Calculated properties

(100)-oriented Pd2Ni surface [I4/mmm], 5.4 Å thick film
functional: HSE06
calculated bandgap energy: 0.0 eV

Co2Pt2Ni7 [C2/m]
functional: PBEsol
aggregate compressional wave velocity VP: 5.552 km/s
vt (polycrystal): 2.901 km/s
elastic-constant Debye temperature TD: 430.0 K

Co12NiPd3 [P-6m2]
functional: PBEsol
ΔHf: 0.1 eV/atom

ZrTaAlC [Imm2]
functional: HSE12s
remark: doubtful: it includes the strain energy of another functional's geometry
mixing energy relative to Ta2AlC and Zr2AlC in the P63/mmc structure: -9.350 meV per atom

Mn2Co2Ni5 [C2/m]
functional: r2SCAN
average bond length from Co to its 12 closest atoms: 2.539 Å

ordered GaSe0.5S0.5 [Pmn21], 2D sheet, layer count 2
functional: HSE06+D3
avg. NN distance rNN: 2.364 Å
out-of-plane distance between the outermost atoms: 12.99 Å
mean interlayer spacing ⟨d⟩: 8.134 Å

ScIrAu2 [P4/mmm], neutral Au vacancy defect, 32-atom host supercell, chemical potentials taken from the elemental phases
functional: HSE06
remark: doubtful: it includes the strain energy of another functional's geometry
energy of formation: 1.7 eV

SrZn2F6 [C2/m]
functional: HSE06
a-axis length: 10.30 Å
b: 4.016 Å
cell length c: 7.419 Å
theoretical density: 4.118 g/cm³
avg. NN distance rNN: 2.052 Å
∠(a, c) of the conventional cell: 119.2 deg

W3AgRh8 [P1], far configuration
functional: r2SCAN
minimum distance between the two silver atoms: 4.398 Å

NbVC [P3m1], C-site Ge (next to 6 V), 1 out of 12
functional: PET-MAD-S 1.6 (machine-learned potential)
substitution energy: 3.7 eV

SrIrSi [P4/nmm]
functional: optPBE-vdW
DOS within ~0.4 eV of EF: 0.489 states/eV per atom

Ag5In3 [Cmmm], In-site Ge (next to 8 Ag and 4 In), 1 out of 12
functional: PBEsol
DOS within ~0.4 eV of EF: 0.303 states/eV per atom

ZnCdGa [P4/nmm]
functional: r2SCAN+D3(BJ)-ATM
mean atomic volume: 18 A^3/atom

Hf2Ir5Pt [Pbam], neutral Ir vacancy (site 1 of 3), 32-atom cell
functional: r2SCAN
mean radial displacement of the defect's first coordination shell (positive outward): -0.018 Å
greatest distance moved by any host atom: 0.080 Å

(11-20)-oriented BaAg2Al surface [R-3m], 11.4 Å thick film
functional: HSE06
calculated bandgap energy: 0.0 eV

Nb3S4 [P63/m], Nb-site Ag, 1 out of 12
functional: PET-OMat-S (machine-learned potential)
substitution energy: 3.1 eV